Calculated properties

We ran hybrid DFT (HSE06) on Pu2SbP [P4/mmm] and found that its magnetic moment per atom is 2.49 μB per atom.
We ran PBEsol+SOC on trigonal intermetallic Mn$_{2}$Fe$_{3}$Al$_{4}$ [P$\bar{3}$m1] and found that its magnetic moment per atom is 0.71 μB per atom.
When the (100) face of tetragonal EuPtGe$_{3}$ (europium platinum germanide) [I4mm] (film 6.7 angstroms in thickness) is calculated with DFT (PBEsol), the magnetic moment per atom is 1.38 μB per atom.
When the (110) tetragonal intermetallic FeCo$_{2}$Ni surface [P4mm] (film 3.5 angstroms in thickness) is calculated with PBEsol+SOC, the magnetic moment per atom is 1.80 μB per atom.
We ran DFT (r2SCAN) on the (110) tetragonal intermetallic TiAu$_{3}$Zn$_{2}$ surface [P4/mmm] (film 6.5 angstroms in thickness) and found that its magnetic moment per atom is 0.21 μB per atom.
When tetragonal intermetallic Fe$_{4}$Pt$_{4}$Ni [I4/mmm] is calculated with DFT (LDA), the magnetic moment per atom is 1.46 μB per atom.
When the (100) orthorhombic intermetallic PuAl$_{4}$ surface [Imma] (film 6.6 angstroms in thickness) is calculated with DFT (PBEsol) (remark: not the ground state), the magnetic moment per atom is 1.13 μB per atom.
We ran r²SCAN+rVV10 on monoclinic NiCu$_{3}$RuCoW$_{2}$ [C2/m] and found that its magnetic moment per atom is 0.35 μB per atom.
We ran DFT (PBEsol) on rhombohedral intermetallic CoPt [R3m] and found that its magnetic moment per atom is 1.01 μB per atom. As measured, CoPt (L1_0, P4/mmm) has a saturation moment per atom of 0.95 μB (sample only partially ordered, neutron diffraction).
We ran DFT (r2SCAN) on the (11$\bar{2}$0) face of trigonal Mo$_{3}$Co$_{2}$NiSi$_{3}$ (molybdenum cobalt nickel silicide) [P3m1] (film 3.8 angstroms in thickness) and found that its magnetic moment per atom is 0.18 μB per atom.
When the (010) surface of VPd5 [Cmmm] (5.7 Å film) is calculated with r²SCAN+rVV10, the magnetic moment per atom is 0.24 μB per atom.
When orthorhombic NiYO$_{3}$ perovskite is calculated with DFT (PBEsol), the magnetic moment per atom is 0.16 μB per atom.
We ran hybrid DFT (HSE06) on CrB-type PtNd and found that its magnetic moment per atom is 1.60 μB per atom.
We ran optPBE-vdW on orthorhombic PuBr$_{3}$ (plutonium bromide) [Cmcm] and found that its magnetic moment per atom is 1.25 μB per atom.
We ran DFT (r2SCAN) on the (010) orthorhombic intermetallic WIrCo$_{2}$ surface [Cmcm] (film 8.9 angstroms in thickness) and found that its magnetic moment per atom is 0.60 μB per atom.
When Mg2VI6 [C2/m] is calculated with DFT (LDA), the magnetic moment per atom is 0.33 μB per atom.